Relaxed structures from a DFT study of C on Si's site near the interface of Al2O3 on 4H-SiC(0001)

They can include metastable forms and reference structures, such as a clean host or a free molecule. Learned potentials proposed many of the starting structures, and made any amorphous part.

A periodic cell (Al50C76H4O81Si74), relaxed in HSE06:
285
Lattice="11.0974 0 0 -0.4268 11.0892 0 0.2194 0.2714 24.2736" pbc="T T T"
C 8.167 0.79 0.131
C 10.316 3.076 0.232
C 7.302 3.742 0.227
C 4.272 4.433 0.19
C 6.476 6.65 0.234
C 0.429 8.198 0.222
C 5.577 9.621 0.199
C 0.048 0.083 0.299
C 5.166 1.518 0.338
C 3.421 7.511 0.289
C 8.667 8.904 0.27
C 2.582 10.472 0.291
C 2.208 2.333 0.391
C 1.28 5.23 0.381
C 9.444 5.971 0.447
Si 6.475 0.261 0.818
Si 8.596 2.515 0.802
Si 4.729 6.186 0.77
Si 6.88 8.392 0.815
Si 0.451 1.835 0.894
Si 5.598 3.272 0.869
Si 7.713 5.442 0.927
Si 1.699 7.006 0.887
Si 3.917 9.198 0.928
Si 0.867 9.891 0.896
Si 8.991 10.674 0.867
Si 3.483 1.066 1.002
Si 2.629 4.056 1.023
Si 9.905 7.692 1.002
Si 10.694 4.734 1.066
C 6.461 0.296 2.735
C 8.59 2.519 2.731
C 4.728 6.22 2.689
C 6.888 8.426 2.741
C 3.468 1.05 2.843
C 0.485 1.802 2.788
C 5.593 3.281 2.779
C 7.708 5.467 2.817
C 1.757 6.956 2.8
C 3.892 9.186 2.807
C 0.91 9.919 2.786
C 9.012 10.661 2.765
C 2.616 4.032 2.875
C 10.706 4.737 2.895
C 9.879 7.699 2.856
Si 1.749 0.553 3.426
Si 9.859 1.3 3.399
Si 6.882 2.033 3.373
Si 3.905 2.783 3.449
Si 8.98 4.233 3.44
Si 5.979 5.023 3.428
Si 8.156 7.2 3.421
Si 5.17 7.901 3.399
Si 2.182 8.685 3.425
Si 10.293 9.436 3.424
Si 7.302 10.155 3.385
Si 4.341 10.897 3.424
Si 0.905 3.514 3.469
Si 3.082 5.766 3.454
Si 0.064 6.471 3.469
C 1.754 0.553 5.311
C 9.86 1.304 5.297
C 6.863 2.061 5.277
C 3.896 2.76 5.326
C 0.922 3.534 5.34
C 8.969 4.256 5.322
C 0.093 6.463 5.34
C 8.17 7.211 5.306
C 5.126 7.742 5.348
C 2.182 8.687 5.312
C 10.294 9.438 5.308
C 7.278 10.144 5.281
C 4.331 10.867 5.305
C 5.866 5.141 5.36
C 3.245 5.795 5.378
Si 6.448 0.312 5.914
Si 3.469 1.027 5.928
Si 0.483 1.792 5.938
Si 8.568 2.528 5.928
Si 5.582 3.316 5.926
Si 2.658 4.035 5.944
Si 10.707 4.748 5.946
Si 7.678 5.511 5.93
C 4.747 6.225 5.925
Si 9.883 7.706 5.929
Si 6.851 8.399 5.923
Si 3.9 9.122 5.929
Si 0.905 9.917 5.934
Si 8.998 10.655 5.918
Si 1.817 6.959 5.952
C 4.75 6.228 7.591
C 6.446 0.304 7.795
C 3.466 1.044 7.806
C 0.482 1.782 7.818
C 8.572 2.524 7.813
C 5.613 3.273 7.802
C 2.616 4.005 7.819
C 10.715 4.74 7.824
C 7.737 5.493 7.8
C 1.761 6.953 7.825
C 9.87 7.711 7.801
C 6.874 8.444 7.798
C 3.89 9.18 7.812
C 0.909 9.909 7.814
C 9.005 10.664 7.8
Si 8.14 0.795 8.435
Si 5.177 1.546 8.417
Si 2.197 2.279 8.441
Si 10.283 3.007 8.433
Si 7.314 3.785 8.447
Si 4.334 4.521 8.38
Si 9.439 5.993 8.438
Si 6.44 6.712 8.39
Si 3.482 7.44 8.394
Si 0.478 8.182 8.446
Si 8.579 8.935 8.429
Si 5.597 9.669 8.446
Si 2.611 10.415 8.447
Si 10.723 11.137 8.43
Si 1.33 5.227 8.452
C 8.118 0.789 10.33
C 5.178 1.561 10.287
C 2.203 2.287 10.349
C 10.272 2.991 10.31
C 4.335 4.512 10.287
C 9.455 6.009 10.306
C 6.448 6.71 10.286
C 3.468 7.438 10.303
C 0.486 8.168 10.337
C 8.573 8.942 10.304
C 5.585 9.665 10.346
C 2.611 10.429 10.349
C 10.729 11.122 10.311
C 7.327 3.806 10.358
C 1.325 5.208 10.356
Si 0.477 1.768 10.892
Si 8.556 2.51 10.891
Si 5.625 3.28 10.893
Si 2.635 4.016 10.921
Si 10.682 4.731 10.934
Si 4.766 6.228 10.917
Si 1.761 6.925 10.941
Si 3.88 9.165 10.929
Si 0.908 9.886 10.944
Si 8.997 10.66 10.896
Si 6.402 0.301 10.967
Si 3.493 1.072 10.951
Si 7.775 5.558 11.007
Si 9.856 7.728 10.95
Si 6.868 8.425 10.965
H 0.505 1.721 12.367
H 4.741 6.202 12.407
O 10.558 4.664 12.516
O 9.074 10.736 12.53
O 6.173 0.345 12.597
O 3.641 1.164 12.629
O 8.441 2.447 12.554
O 5.62 3.205 12.568
O 2.807 4.032 12.603
O 7.963 5.744 12.631
O 1.854 6.884 12.604
O 9.742 7.905 12.603
O 6.899 8.29 12.562
O 3.753 9.25 12.583
O 0.888 9.687 12.588
Al 4.048 2.921 13.532
Al 8.096 7.432 13.531
Al 4.243 10.82 13.454
Al 9.562 1.033 13.745
Al 6.909 2.368 13.74
Al 9.375 4.071 13.664
Al 2.015 8.487 13.653
Al 10.155 9.433 13.676
Al 2.561 5.415 13.919
O 10.338 2.597 14.132
O 10.464 11.106 14.41
O 7.956 1.03 14.593
O 5.156 1.977 14.627
O 7.748 3.777 14.571
O 8.685 8.908 14.601
O 2.722 10.124 14.582
O 3.938 4.394 14.718
O 2.871 7.075 14.713
O 0.478 8.785 14.764
O 2.014 1.638 14.891
O 1.274 4.53 14.945
Al 1.078 11.014 14.867
Al 0.712 2.777 15.061
O 9.78 5.196 15.052
O 5.139 10.485 15.129
O 7.643 6.816 15.226
Al 7.973 5.137 15.711
Al 6.681 11.187 15.774
Al 0.154 5.472 15.97
Al 3.815 9.617 16.056
Al 4.739 1.374 16.226
Al 8.152 8.381 16.209
Al 4.44 4.383 16.408
Al 2.835 7.159 16.472
O 10.958 2.385 16.642
O 0.968 6.888 16.602
Al 0.372 8.616 16.591
O 0.577 10.66 16.622
O 6.224 4.367 16.755
O 4.525 8.009 16.817
O 2.304 8.877 16.838
O 6.395 1.382 16.889
O 7.362 10.015 16.889
O 3.464 11.121 17.015
O 4.041 2.765 17.126
O 9.705 8.461 17.145
O 8.887 5.066 17.315
O 3.249 5.53 17.256
Al 0.234 0.934 17.562
O 0.352 4.7 17.63
Al 6.847 2.945 17.695
O 7.29 7.447 17.706
Al 10.04 3.567 17.754
Al 1.92 10.431 17.853
O 8.529 2.627 18.089
Al 5.627 7.783 18.196
O 1.842 1.083 18.383
Al 1.883 5.16 18.414
Al 8.634 6.473 18.358
O 9.655 11.228 18.543
Al 3.274 2.1 18.571
O 0.58 9.059 18.631
Al 7.128 10.312 18.679
O 5.549 9.48 18.89
Al 9.897 9.062 18.973
O 10.628 2.625 19.246
O 2.373 3.543 19.202
O 2.709 9.973 19.337
Al 9.149 1.46 19.402
O 6.16 3.46 19.364
O 9.814 7.236 19.418
O 7.372 0.81 19.549
O 4.598 1.183 19.485
O 5.36 6.462 19.516
O 8.194 9.306 19.615
O 1.697 6.423 19.684
Al 4.311 10.463 19.68
O 8.13 5.511 19.767
Al 1.779 8.419 19.848
Al 6.473 5.117 19.951
Al 1.009 2.836 20.126
Al 5.912 2.053 20.461
O 3.364 8.115 20.636
Al 9.428 6.292 20.926
O 10.203 9.694 20.979
O 1.515 1.368 21.063
Al 4.429 6.885 21.064
O 9.613 1.153 21.208
O 0.685 4.177 21.209
Al 1.509 5.81 21.433
Al 8.512 9.189 21.418
O 4.504 10.317 21.445
Al 11.15 0.259 21.508
O 1.365 9.102 21.532
O 4.416 2.552 21.621
O 3.425 5.467 21.616
O 11.024 6.845 21.735
O 8.278 7.4 21.712
O 7.202 2.341 21.797
O 6.447 5.148 21.788
O 5.723 7.871 21.867
O 9.246 4.699 22.025
O 7.259 10.356 21.978
Al 2.982 1.442 22.15
Al 3.022 9.328 22.059
Al 8.253 0.94 22.388
Al 7.656 3.959 22.532
Al -0.014 8.53 22.538
Al 5.743 9.59 22.505
Al 3.939 4.062 22.636
Al 6.887 6.785 22.579
Al 10.84 4.223 22.75
O 9.347 9.133 23.144
O 2.765 10.962 23.063
O 0.379 0.336 23.16
O 2.612 2.814 23.209
O 1.227 5.269 23.24
O 3.53 8.064 23.157
H 5.36 1.796 23.518
H 9.702 6.287 23.632

A periodic cell (Al50C76H4O81Si74), relaxed in HSE06:
285
Lattice="11.0974 0 0 -0.4268 11.0892 0 0.2194 0.2714 24.2736" pbc="T T T"
C 8.167 0.791 0.131
C 10.316 3.077 0.233
C 7.302 3.742 0.228
C 4.272 4.433 0.19
C 6.476 6.651 0.234
C 0.429 8.199 0.222
C 5.576 9.621 0.199
C 0.048 0.083 0.3
C 5.166 1.518 0.339
C 3.421 7.511 0.289
C 8.667 8.905 0.271
C 2.582 10.473 0.291
C 2.208 2.334 0.391
C 1.28 5.23 0.382
C 9.444 5.971 0.447
Si 6.475 0.262 0.818
Si 8.596 2.515 0.802
Si 4.729 6.187 0.77
Si 6.88 8.393 0.815
Si 0.451 1.836 0.894
Si 5.597 3.273 0.869
Si 7.713 5.443 0.927
Si 1.699 7.006 0.887
Si 3.916 9.199 0.928
Si 0.866 9.892 0.897
Si 8.99 10.675 0.867
Si 3.482 1.067 1.002
Si 2.628 4.057 1.024
Si 9.905 7.693 1.003
Si 10.694 4.734 1.067
C 6.461 0.297 2.736
C 8.59 2.519 2.731
C 4.728 6.22 2.69
C 6.888 8.427 2.742
C 3.468 1.05 2.844
C 0.485 1.802 2.789
C 5.593 3.281 2.779
C 7.708 5.468 2.817
C 1.757 6.956 2.8
C 3.892 9.187 2.807
C 0.909 9.919 2.787
C 9.012 10.662 2.765
C 2.616 4.033 2.876
C 10.706 4.737 2.896
C 9.879 7.699 2.856
Si 1.749 0.554 3.426
Si 9.859 1.301 3.399
Si 6.882 2.034 3.373
Si 3.905 2.783 3.45
Si 8.979 4.233 3.44
Si 5.979 5.024 3.429
Si 8.156 7.2 3.422
Si 5.17 7.901 3.4
Si 2.181 8.686 3.426
Si 10.293 9.437 3.425
Si 7.302 10.155 3.385
Si 4.341 10.898 3.424
Si 0.905 3.514 3.47
Si 3.082 5.767 3.454
Si 0.064 6.472 3.47
C 1.754 0.554 5.311
C 9.86 1.305 5.298
C 6.863 2.061 5.278
C 3.896 2.761 5.326
C 0.922 3.534 5.341
C 8.969 4.257 5.322
C 0.093 6.463 5.34
C 8.17 7.212 5.307
C 5.125 7.743 5.348
C 2.182 8.687 5.312
C 10.294 9.439 5.309
C 7.278 10.145 5.281
C 4.331 10.868 5.306
C 5.866 5.142 5.361
C 3.245 5.796 5.379
Si 6.448 0.313 5.914
Si 3.469 1.028 5.928
Si 0.483 1.792 5.939
Si 8.567 2.529 5.929
Si 5.582 3.316 5.926
Si 2.658 4.035 5.945
Si 10.707 4.749 5.947
Si 7.678 5.512 5.93
C 4.747 6.226 5.925
Si 9.883 7.707 5.93
Si 6.851 8.399 5.924
Si 3.9 9.123 5.93
Si 0.905 9.918 5.935
Si 8.998 10.656 5.919
Si 1.817 6.959 5.952
C 4.75 6.229 7.591
C 6.446 0.305 7.795
C 3.466 1.045 7.806
C 0.482 1.783 7.819
C 8.572 2.524 7.814
C 5.613 3.274 7.803
C 2.616 4.006 7.82
C 10.715 4.741 7.824
C 7.737 5.494 7.801
C 1.76 6.954 7.825
C 9.87 7.711 7.802
C 6.874 8.445 7.799
C 3.89 9.18 7.813
C 0.909 9.91 7.814
C 9.005 10.665 7.801
Si 8.14 0.796 8.436
Si 5.176 1.547 8.418
Si 2.197 2.28 8.441
Si 10.283 3.008 8.434
Si 7.314 3.786 8.448
Si 4.334 4.521 8.38
Si 9.439 5.994 8.439
Si 6.44 6.712 8.391
Si 3.482 7.441 8.394
Si 0.478 8.183 8.447
Si 8.579 8.935 8.43
Si 5.597 9.669 8.446
Si 2.611 10.416 8.448
Si 10.723 11.138 8.43
Si 1.329 5.228 8.453
C 8.118 0.789 10.33
C 5.178 1.562 10.287
C 2.203 2.288 10.35
C 10.272 2.992 10.311
C 4.335 4.512 10.288
C 9.454 6.01 10.307
C 6.448 6.711 10.286
C 3.468 7.439 10.304
C 0.485 8.169 10.338
C 8.573 8.943 10.304
C 5.585 9.665 10.346
C 2.611 10.43 10.35
C 10.729 11.123 10.312
C 7.327 3.807 10.359
C 1.324 5.209 10.357
Si 0.477 1.769 10.893
Si 8.556 2.511 10.891
Si 5.625 3.281 10.894
Si 2.635 4.016 10.921
Si 10.682 4.732 10.935
Si 4.765 6.229 10.918
Si 1.761 6.925 10.941
Si 3.88 9.165 10.929
Si 0.908 9.887 10.945
Si 8.997 10.661 10.897
Si 6.402 0.301 10.968
Si 3.493 1.073 10.952
Si 7.774 5.559 11.008
Si 9.856 7.729 10.951
Si 6.868 8.425 10.965
H 0.505 1.722 12.368
H 4.74 6.202 12.408
O 10.557 4.664 12.517
O 9.074 10.737 12.53
O 6.173 0.345 12.597
O 3.641 1.164 12.63
O 8.441 2.448 12.555
O 5.62 3.206 12.569
O 2.807 4.032 12.604
O 7.962 5.745 12.632
O 1.854 6.885 12.604
O 9.742 7.906 12.603
O 6.899 8.291 12.563
O 3.753 9.25 12.584
O 0.889 9.689 12.588
Al 4.048 2.922 13.532
Al 8.095 7.432 13.531
Al 4.243 10.82 13.456
Al 9.561 1.033 13.745
Al 6.909 2.368 13.741
Al 9.376 4.07 13.665
Al 2.016 8.488 13.653
Al 10.153 9.434 13.677
Al 2.562 5.415 13.92
O 10.338 2.597 14.133
O 10.462 11.106 14.412
O 7.955 1.03 14.594
O 5.155 1.977 14.628
O 7.748 3.777 14.571
O 8.684 8.908 14.601
O 2.723 10.123 14.582
O 3.938 4.394 14.719
O 2.871 7.075 14.714
O 0.479 8.789 14.764
O 2.014 1.635 14.892
O 1.274 4.53 14.945
Al 1.077 11.011 14.866
Al 0.712 2.776 15.062
O 9.78 5.197 15.053
O 5.139 10.485 15.13
O 7.642 6.816 15.227
Al 7.973 5.137 15.711
Al 6.682 11.187 15.774
Al 0.154 5.472 15.971
Al 3.815 9.617 16.057
Al 4.739 1.374 16.227
Al 8.152 8.382 16.21
Al 4.44 4.383 16.409
Al 2.835 7.159 16.472
O 10.959 2.386 16.643
O 0.968 6.888 16.601
Al 0.372 8.617 16.592
O 0.577 10.659 16.623
O 6.224 4.367 16.756
O 4.525 8.009 16.817
O 2.304 8.878 16.838
O 6.395 1.382 16.889
O 7.362 10.015 16.89
O 3.464 11.121 17.016
O 4.041 2.765 17.127
O 9.705 8.462 17.146
O 8.886 5.066 17.316
O 3.248 5.53 17.257
Al 0.234 0.934 17.561
O 0.352 4.701 17.63
Al 6.846 2.945 17.695
O 7.29 7.447 17.706
Al 10.04 3.567 17.755
Al 1.92 10.431 17.854
O 8.529 2.627 18.089
Al 5.627 7.783 18.197
O 1.842 1.083 18.384
Al 1.883 5.16 18.415
Al 8.634 6.473 18.359
O 9.655 11.229 18.544
Al 3.274 2.1 18.571
O 0.58 9.059 18.632
Al 7.128 10.313 18.679
O 5.549 9.48 18.891
Al 9.897 9.062 18.974
O 10.627 2.627 19.248
O 2.373 3.544 19.203
O 2.709 9.973 19.338
Al 9.149 1.461 19.403
O 6.16 3.461 19.364
O 9.813 7.236 19.418
O 7.372 0.811 19.549
O 4.597 1.183 19.486
O 5.359 6.463 19.517
O 8.194 9.307 19.615
O 1.697 6.423 19.684
Al 4.311 10.463 19.68
O 8.13 5.511 19.767
Al 1.779 8.419 19.848
Al 6.473 5.117 19.951
Al 1.009 2.836 20.127
Al 5.912 2.053 20.462
O 3.364 8.115 20.637
Al 9.428 6.293 20.927
O 10.203 9.694 20.98
O 1.515 1.368 21.063
Al 4.428 6.886 21.064
O 9.613 1.153 21.208
O 0.685 4.177 21.21
Al 1.509 5.811 21.434
Al 8.511 9.189 21.418
O 4.504 10.317 21.445
Al 11.15 0.26 21.508
O 1.365 9.103 21.532
O 4.416 2.552 21.621
O 3.425 5.467 21.616
O 11.024 6.846 21.735
O 8.277 7.4 21.712
O 7.202 2.341 21.797
O 6.447 5.148 21.788
O 5.723 7.871 21.867
O 9.246 4.699 22.025
O 7.258 10.357 21.978
Al 3.022 9.328 22.06
Al 2.982 1.442 22.15
Al 8.253 0.941 22.388
Al 7.656 3.959 22.532
Al -0.014 8.53 22.538
Al 5.743 9.59 22.506
Al 3.939 4.063 22.636
Al 6.887 6.785 22.579
Al 10.84 4.223 22.751
O 9.347 9.134 23.145
O 2.765 10.963 23.064
O 0.38 0.337 23.16
O 2.612 2.815 23.209
O 1.227 5.27 23.24
O 3.53 8.065 23.157
H 5.36 1.796 23.519
H 9.702 6.287 23.632

A periodic cell (Al50C76H4O81Si74, charge -1, net moment 1 μB), relaxed in HSE06:
285
Lattice="11.0974 0 0 -0.4268 11.0892 0 0.2194 0.2714 24.2736" pbc="T T T"
C 8.171 0.802 0.13
C 10.317 3.087 0.238
C 7.302 3.751 0.235
C 4.274 4.446 0.198
C 6.481 6.661 0.235
C 0.439 8.201 0.23
C 8.684 8.916 0.247
C 5.582 9.634 0.183
C 0.055 0.096 0.292
C 5.168 1.53 0.338
C 3.426 7.519 0.279
C 2.583 10.484 0.27
C 2.209 2.346 0.391
C 1.282 5.239 0.389
C 9.443 5.978 0.457
Si 6.477 0.271 0.821
Si 8.597 2.526 0.812
Si 4.735 6.203 0.79
Si 6.898 8.409 0.798
Si 0.454 1.846 0.9
Si 5.596 3.283 0.882
Si 7.708 5.453 0.943
Si 1.712 7.011 0.9
Si 3.914 9.216 0.906
Si 0.872 9.903 0.895
Si 8.999 10.686 0.864
Si 3.484 1.076 0.997
Si 2.632 4.067 1.035
Si 9.909 7.701 1.008
Si 10.696 4.744 1.077
C 6.464 0.306 2.732
C 8.591 2.529 2.736
C 4.739 6.259 2.707
C 6.922 8.452 2.695
C 3.465 1.066 2.834
C 0.49 1.815 2.788
C 5.592 3.294 2.787
C 7.701 5.476 2.832
C 1.768 6.961 2.811
C 3.876 9.222 2.759
C 0.911 9.93 2.781
C 9.024 10.678 2.756
C 2.62 4.049 2.882
C 10.707 4.746 2.903
C 9.885 7.708 2.856
Si 1.753 0.562 3.426
Si 9.866 1.312 3.402
Si 6.881 2.04 3.38
Si 8.976 4.245 3.449
Si 8.153 7.216 3.419
Si 5.195 7.993 3.393
Si 2.195 8.698 3.42
Si 10.298 9.447 3.424
Si 7.314 10.168 3.387
Si 4.338 10.912 3.425
Si 3.902 2.792 3.455
Si 0.909 3.523 3.478
Si 5.962 5.043 3.456
Si 3.106 5.78 3.481
Si 0.072 6.481 3.475
C 5.226 8.116 5.188
C 1.753 0.557 5.311
C 9.874 1.321 5.299
C 6.873 2.047 5.281
C 3.883 2.77 5.33
C 0.905 3.522 5.347
C 8.959 4.267 5.328
C 0.104 6.466 5.343
C 8.164 7.222 5.301
C 2.204 8.693 5.305
C 10.305 9.443 5.307
C 7.342 10.197 5.279
C 4.313 10.942 5.303
C 5.843 5.073 5.398
C 3.227 5.73 5.416
Si 6.457 0.308 5.902
Si 3.463 1.05 5.928
Si 0.481 1.79 5.939
Si 8.568 2.532 5.927
Si 5.583 3.274 5.937
Si 10.703 4.751 5.946
Si 7.653 5.522 5.93
Si 9.88 7.707 5.922
Si 6.848 8.461 5.877
Si 3.946 9.172 5.881
Si 0.919 9.911 5.927
Si 9.021 10.679 5.915
Si 2.632 4.01 5.959
Si 1.842 6.959 5.951
C 4.637 5.792 6.1
C 4.729 6.14 7.628
C 6.448 0.289 7.792
C 3.461 1.034 7.813
C 0.478 1.77 7.823
C 8.57 2.515 7.815
C 5.61 3.244 7.818
C 2.603 3.98 7.838
C 10.711 4.733 7.827
C 7.731 5.482 7.801
C 1.761 6.942 7.825
C 9.869 7.702 7.798
C 6.87 8.433 7.778
C 3.896 9.166 7.791
C 0.912 9.898 7.811
C 9.01 10.658 7.801
Si 8.138 0.783 8.43
Si 5.177 1.521 8.421
Si 10.281 2.998 8.431
Si 7.308 3.772 8.446
Si 4.321 4.469 8.417
Si 9.432 5.986 8.432
Si 6.425 6.697 8.368
Si 3.49 7.42 8.37
Si 0.479 8.171 8.438
Si 8.57 8.923 8.414
Si 5.597 9.649 8.43
Si 2.619 10.395 8.434
Si 10.724 11.123 8.427
Si 2.189 2.259 8.451
Si 1.328 5.215 8.453
C 8.115 0.775 10.33
C 5.176 1.538 10.294
C 10.269 2.979 10.313
C 4.327 4.473 10.322
C 9.451 5.997 10.305
C 6.442 6.692 10.277
C 3.469 7.418 10.293
C 0.485 8.154 10.336
C 8.569 8.928 10.297
C 5.583 9.646 10.341
C 2.611 10.411 10.346
C 10.726 11.106 10.311
C 2.196 2.265 10.363
C 7.322 3.791 10.363
C 1.323 5.193 10.361
Si 0.469 1.75 10.894
Si 8.552 2.496 10.887
Si 5.623 3.256 10.902
Si 2.627 3.992 10.934
Si 10.68 4.721 10.931
Si 4.761 6.206 10.911
Si 1.763 6.91 10.933
Si 9.854 7.718 10.942
Si 3.878 9.144 10.919
Si 0.908 9.873 10.937
Si 8.993 10.644 10.889
Si 6.4 0.278 10.965
Si 3.491 1.052 10.952
Si 7.77 5.545 11.001
Si 6.863 8.406 10.954
H 0.484 1.7 12.37
H 4.735 6.194 12.404
O 10.561 4.658 12.516
O 9.072 10.725 12.526
O 6.171 0.316 12.598
O 3.642 1.147 12.635
O 8.441 2.434 12.557
O 5.625 3.184 12.58
O 2.791 4.011 12.621
O 7.968 5.727 12.632
O 1.858 6.873 12.602
O 9.741 7.897 12.599
O 6.9 8.272 12.556
O 3.741 9.228 12.581
O 0.886 9.682 12.586
Al 4.241 10.8 13.447
Al 4.046 2.909 13.534
Al 8.098 7.422 13.523
Al 2.024 8.483 13.639
Al 9.556 1.034 13.731
Al 6.909 2.366 13.745
Al 9.37 4.073 13.657
Al 10.15 9.431 13.665
Al 2.56 5.41 13.914
O 10.33 2.598 14.135
O 10.455 11.104 14.408
O 7.953 1.027 14.594
O 5.153 1.974 14.638
O 7.748 3.774 14.577
O 8.687 8.9 14.598
O 2.725 10.117 14.581
O 3.938 4.391 14.721
O 2.871 7.071 14.713
O 0.481 8.794 14.762
O 2.005 1.625 14.894
O 1.274 4.527 14.948
Al 1.07 10.997 14.856
Al 0.708 2.773 15.055
O 9.779 5.196 15.051
O 5.14 10.473 15.129
O 7.64 6.813 15.224
Al 7.976 5.137 15.712
Al 6.676 11.185 15.771
Al 0.154 5.471 15.969
Al 3.814 9.614 16.055
Al 4.734 1.374 16.233
Al 8.151 8.38 16.206
Al 4.437 4.382 16.41
Al 2.833 7.158 16.47
O 10.956 2.393 16.642
O 0.966 6.889 16.598
Al 0.369 8.618 16.59
O 0.573 10.656 16.619
O 6.219 4.364 16.76
O 4.524 8.005 16.819
O 2.305 8.877 16.84
O 6.391 1.379 16.892
O 7.362 10.015 16.885
O 3.464 11.117 17.015
O 4.036 2.765 17.132
O 9.702 8.458 17.148
O 8.888 5.077 17.317
O 3.245 5.531 17.259
Al 0.232 0.935 17.549
O 0.351 4.707 17.632
Al 6.839 2.943 17.701
O 7.284 7.449 17.704
Al 10.037 3.575 17.755
Al 1.917 10.433 17.85
O 8.525 2.636 18.085
Al 5.623 7.786 18.203
O 1.838 1.086 18.37
Al 1.88 5.167 18.418
Al 8.636 6.487 18.36
O 9.649 11.241 18.531
Al 3.265 2.105 18.577
O 0.583 9.059 18.624
Al 7.128 10.317 18.675
O 5.545 9.488 18.883
Al 9.901 9.073 18.984
O 10.618 2.642 19.249
O 2.365 3.55 19.204
O 2.7 9.991 19.343
Al 9.145 1.468 19.4
O 6.157 3.469 19.369
O 9.817 7.242 19.424
O 7.374 0.815 19.54
O 4.594 1.192 19.487
O 5.357 6.471 19.525
O 8.189 9.304 19.608
O 1.696 6.429 19.688
Al 4.308 10.469 19.68
O 8.128 5.523 19.767
Al 1.779 8.424 19.847
Al 6.472 5.127 19.958
Al 0.997 2.852 20.131
Al 5.897 2.069 20.474
O 3.374 8.13 20.618
Al 9.426 6.298 20.933
O 10.207 9.721 20.935
O 1.511 1.382 21.049
Al 4.426 6.901 21.084
O 9.61 1.168 21.203
O 0.679 4.189 21.215
Al 1.511 5.816 21.443
Al 8.528 9.2 21.412
O 4.514 10.322 21.441
Al 11.146 0.272 21.504
O 1.365 9.09 21.533
O 4.408 2.566 21.619
O 3.423 5.475 21.617
O 11.024 6.847 21.739
O 8.282 7.413 21.718
O 7.198 2.35 21.796
O 6.449 5.158 21.791
O 5.732 7.884 21.865
O 9.243 4.708 22.027
O 7.275 10.367 21.97
Al 3.026 9.336 22.057
Al 2.967 1.46 22.15
Al 8.256 0.954 22.393
Al 7.653 3.968 22.544
Al 5.758 9.605 22.5
Al 6.89 6.796 22.588
Al 0.008 8.514 22.561
Al 3.936 4.076 22.65
Al 10.838 4.237 22.763
O 2.753 10.975 23.038
O 3.522 8.047 23.136
O 9.385 9.156 23.121
O 0.39 0.377 23.151
O 2.604 2.833 23.206
O 1.228 5.282 23.245
H 5.366 1.81 23.518
H 9.689 6.289 23.641
